DFT results

1. TiSiO₄(010) surface in Cmmm, 12.6 Å thick: vdW-DF-cx electron affinity 6.6 eV
2. PbZnO₂ in P4mm, isolated sheet, 4 layers thick: rVV10 (remark: doubtful) work function 4.7 eV
3. Ti₃Co₂Si₃ in Cmcm: r2SCAN volume 13 Å³ per atom
4. Zn₂SiO₄ phase II, substitutional boron impurity at the silicon site, 1 in every 4 substituted: LDA substitution energy 3.3 eV
5. wurtzite CdS(101̄0) surface, 3.6 Å thick: HSE06@PBE electron affinity 3.6 eV [experimental value: CdS (P63mc): electron affinity = 4.5 eV (approximate value)]
6. FeSi(101̄0) surface in P6₃/mmc, 7.2 Å thick: PBEsol net magnetic moment 0.4 μB per atom
7. LiNS₃ in R3̄c: PBE (remark: doubtful: it includes the strain energy of another functional's geometry) formation energy 0.1 eV per atom
8. HfPdBi in I4mm: PET-OMat-S (machine-learned potential) shear modulus (Hill average) 19.62 GPa, Young's modulus (Hill average) 54.71 GPa, elastic constant C11 123.2 GPa, elastic constant C12 85.77 GPa, elastic constant C13 68.91 GPa, elastic constant C33 97.92 GPa
9. Ta₂NbN₃(010) surface in Amm2, 4.4 Å thick: MACE-MPA-0 (machine-learned potential) surface energy 2.6 J/m²
10. HfMoN₂(112̄0) surface in P6̄m2, 7.3 Å thick: PBEsol work function 4.1 eV
11. SnGeS2Se2 in C2/m, sheet, 1 layer: PET-MAD-S 1.6+D3(BJ) (machine-learned potential) formation energy -0.3 eV per atom
12. Mg₂PCl(112̄0) surface in P3m1, 4.0 Å thick: PBE mean distance to the nearest neighbour 2.468 Å, distance between the film's outermost nuclei 2.259 Å, shortest distance between two atoms 2.448 Å
13. hexagonal diamond Si(101̄0) surface, 6.7 Å thick hydrogen-passivated film: LDA calculated smallest direct gap 1.072 eV [experimental value: bulk Si (Fd-3m): smallest direct gap = 3.5 eV (approximate value)]
14. ordered Zr₀.₄Ti₀.₆N in R3̄m, substitutional tantalum impurity at the zirconium site, 1 in every 8 substituted: r2SCAN density of states within about 0.4 eV of the Fermi level 0.377 states/eV per atom
15. Zn₃STe₂(010) surface in Cm, 18.9 Å thick: PBEsol electron affinity 4.1 eV
16. HfNbAlC in P3̄m1: PBE formation energy -0.6 eV per atom